| Compound | Symmetry | System | Method | Remark | Result |
|---|---|---|---|---|---|
| ordered W<sub>0.25</sub>Mo<sub>0.75</sub>S<sub>1.75</sub>Se<sub>0.25</sub> | No. 8 | neutral S vacancy defect (site 6 of 7), 24-atom supercell | HSE06@PBE | - | calculated largest gap near E<sub>F</sub> 0.821 eV; calculated E<sub>gap</sub> (HOMO-LUMO) 0.821 eV |
| AuCu<sub>2</sub> | No. 141 | - | MACE-MPA-0 (machine-learned potential) | - | atomic volume 14.1 Å^3/atom |
| Ba<sub>2</sub>Ga<sub>3</sub>Si(11-20) slab | No. 187 | 6.5 Å thick film | BLYP | doubtful: it includes the strain energy of another functional's geometry | surface energy γ 0.51 J/m2 |
| Au<sub>3</sub>Ag<sub>2</sub>In(11-20) slab | No. 187 | 8.9 Å thick film | vdW-DF3-opt1 | - | WF 4.68 eV |